Compound & Symmetry & System & Theory & Remark & Formation enthalpy [eV atom⁻¹] & experiment \\
\hline
Sn5S3Se7 & Cm & - & PBE+D3(BJ) & - & -0.41 & - \\
BaSrBiCl & P4/mmm & - & DFT (PBE) & doubtful: it includes the strain energy of another functional's geometry & -1.46 & - \\
3C-SiC & F-43m & - & DFT (PBE) & - & -0.27 & formation enthalpy = -62.7 kJ/mol (3C, 298 K) \\
orthorhombic Ni$_{3}$Sn & Pmmn & - & r2SCAN meta-GGA & doubtful: it includes the strain energy of another functional's geometry & -0.12 & Ni3Sn (P63/mmc): formation enthalpy = -97.3 kJ/mol (298 K) \\
trigonal VAsBr & P3m1 & - & MS2 & doubtful: it includes the strain energy of another functional's geometry & -0.34 & - \\
orthorhombic NbMoN$_{2}$ & Imm2 & - & RPBE & doubtful: it includes the strain energy of another functional's geometry & -0.54 & - \\
ilmenite-type zinc metagermanate & R$\bar{3}$ & - & MACE-MPA-0 (machine-learned potential) & - & -1.70 & - \\
rhombohedral Al$_{5}$Ga$_{3}$B$_{2}$As$_{10}$ & R3m & - & DFT (PBE) & - & -0.10 & - \\
rhombohedral MgZn$_{4}$S$_{4}$Se & R3m & - & r2SCAN meta-GGA & - & -1.09 & - \\
ordered GeTe$_{0.5}$S$_{0.5}$ & - & freestanding sheet & DFT (PBE) & - & -0.11 & - \\
monoclinic Sc$_{2}$AlGaN$_{4}$ & Cm & - & WC & - & -1.56 & - \\
jadeite (NaAlSi2O6) & C2/c & - & DFT (PBEsol) & - & -2.86 & formation enthalpy = -719.87 kcal/mol (jadeite, 298 K) \\
KRb₂Au₃Sb₂ & R3̄m, rhombohedral & - & r²SCAN+D3(BJ) & - & -0.51 & - \\
orthorhombic Ta$_{2}$NbC$_{3}$ & Immm & - & DFT (PBEsol) & - & -0.67 & - \\
In3GaSb4 & P-43m & - & DFT (PBE) & - & -0.13 & - \\
monoclinic LuZrPt$_{2}$Au$_{2}$ & Cm & - & DFT (PBEsol) & doubtful: it includes the strain energy of another functional's geometry & -0.93 & - \\